Formula & Space group & Case & measured & Method & Remark & Result \\
\hline
Na$_{6}$ZnCd$_{2}$ & C2/m & - & - & DFT (PBEsol) & - & volume 28.2 Å³ per atom \\
Zn$_{5}$S$_{3}$SeTe & Imm2 & - & - & DFT (PBE) & - & lattice constant a 4.006 Å; lattice constant b 4.006 Å; lattice constant c 28.13 Å; density 4.631 g/cm³; mean distance to the nearest neighbour 2.420 Å \\
SnGeSeTe & - & freestanding sheet, uniaxial ΔL/L$_{0}$ = +1.6% along the in-plane direction orthogonal to a shortest lattice vector & - & DFT (LDA) & - & theoretical band gap 0.59 eV \\
β-tridymite silica & P6$_{3}$/mmc & under biaxial strain of +0.8% in the (10$\bar{1}$0) plane & unstrained SiO2 (quartz, P3121): band gap = 9.0 eV (approximate) & GLLB-SC & - & theoretical band gap 10.04 eV \\
rock-salt titanium nitride & Fm$\bar{3}$m & uniaxial strain ∥ [001]: +1.5% & - & revPBE & - & density of states within about 0.2 eV of the Fermi level 0.412 states/eV per atom; mean Fermi velocity 7.171 10⁵ m/s \\
YCr$_{2}$Ni$_{3}$ & P6/mmm & - & - & DFT (PBE) & - & theoretical gap between filled and empty bands at the mesh's k-points, which can be wider than the band gap (0 if under 0.1 eV) 0.00 eV \\
HfCrN & Cmmm & - & - & DFT (PBE) & - & lattice constant a 6.457 Å; lattice constant b 7.708 Å; lattice constant c 3.017 Å; density 10.82 g/cm³; mean distance to the nearest neighbour 2.050 Å; shortest distance from Hf to its first shell of neighbours 2.220 Å \\
TiWAl2Co2 & Imm2 & - & - & RPBE & - & density of states within about 0.2 eV of the Fermi level 1.236 states/eV per atom \\
W2S3Se & P-3m1 & P-3m1 order with 5% unlike pairs & - & DFT (LDA) & doubtful: it includes the strain energy of another functional's geometry & energy of formation -0.91 eV per atom \\
MoNbS4 & P-6m2 & +2.4% biaxial strain in the (0001) plane & - & PBE+D3(BJ) & - & density of states within about 0.2 eV of the Fermi level 0.462 states/eV per atom; energy relative to the unstrained cell 16.09 meV/atom; mean in-plane stress, positive in tension 5.729 GPa \\
RhCo$_{2}$ & P$\bar{3}$m1 & - & - & DFT (PBEsol) & - & net moment 1.14 μB per atom \\
FeCoNi$_{2}$ & Pmm2 & - & - & DFT (r2SCAN) & - & density of states within about 0.2 eV of the Fermi level 0.899 states/eV per atom; mean Fermi velocity 2.954 10⁵ m/s; spin polarisation near the Fermi level -68.26 %; largest spin moment on one atom 2.963 μB \\
InAlN$_{2}$ & Cm & uniaxial strain ∥ [010]: +3.6% & - & DFT (PBE) & - & mean electron mass 0.15 electron masses \\
K$_{3}$NaCr$_{2}$O$_{8}$ & P$\bar{3}$m1 & - & - & DFT (PBE) & doubtful & mean electron mass 5.60 electron masses \\
BaAl2TiO6 & P4/mmm & - & - & DFT (r2SCAN) & - & energy of formation -2.87 eV per atom \\
monoclinic cobalt monogermanide & C2/m & under biaxial strain of -1.2% in the (001) plane & - & PET-OMAD-S (machine-learned potential) & - & energy relative to the unstrained cell 3.535 meV/atom; mean in-plane stress, positive in tension -3.721 GPa \\
NbTiGe$_{2}$Si$_{2}$ & F222 & - & - & MACE-MPA-0 (machine-learned potential) & - & energy of formation -0.47 eV per atom \\
MgCdZn$_{2}$O$_{4}$ & Pm & - & - & DFT (PBE) & - & hole mass (harmonic mean over directions) 0.573 m_e \\
In$_{2}$BP$_{3}$ & P3m1 & - & - & DFT (PBEsol) & - & density of states within about 0.2 eV of the Fermi level 0.029 states/eV per atom; shear modulus (Hill average) 31.49 GPa; Young's modulus (Hill average) 83.23 GPa; elastic constant C11 102.9 GPa; elastic constant C12 59.20 GPa; elastic constant C13 49.98 GPa \\
Ni4As3Bi & Pmm2 & -1.5% uniaxial strain along [100], other dimensions held & - & DFT (PBEsol) & - & density of states within about 0.2 eV of the Fermi level 0.616 states/eV per atom \\
Ge$_{8}$Si$_{7}$C & Cm & under 4 GPa pressure & - & DFT (LDA) & - & volume 18.7 Å³ per atom \\
Zn3Al2Ge3N8 & Cmm2 & +2.25% biaxial strain in the (001) plane & - & DFT (PBEsol) & - & lattice constant a 6.510 Å; lattice constant b 6.514 Å; lattice constant c 8.634 Å; density 5.261 g/cm³; mean distance to the nearest neighbour 1.870 Å; shortest distance from Al to its first shell of neighbours 1.805 Å \\
V$_{10}$Sn$_{3}$Si$_{3}$ & P$\bar{6}$2m & -3.6% (10$\bar{1}$0) biaxial strain, out-of-plane dimension fixed & - & DFT (PBEsol) & - & density of states within about 0.4 eV of the Fermi level 0.826 states/eV per atom; energy relative to the unstrained cell 49.46 meV/atom; mean in-plane stress, positive in tension -15.93 GPa \\
inverse Heusler Mn2CoGe & F-43m & -0.5% uniaxial strain along [001] & - & CHGNet 0.3.0 (machine-learned potential) & - & volume 11.8 Å³ per atom \\